Crystal, Symmetry, Case, Method, "Distance from the Ru atom to its nearest neighbour, O (charge 0) [Å]", Displacement of the Ru atom from the lattice site (charge 0) [Å], "Distance from the Ru atom to its nearest neighbour, O (charge -1) [Å]", Displacement of the Ru atom from the lattice site (charge -1) [Å], "Distance from the Ru atom to its nearest neighbour, O (charge -2) [Å]", Displacement of the Ru atom from the lattice site (charge -2) [Å]
rhombohedral Pb2ZrTiO6 (lead zirconium titanium oxide), R3m, ruthenium substituting for titanium, DD-RSH-CAM, 1.91, 0.13, 2.03, 0.15, 2.09, 0.15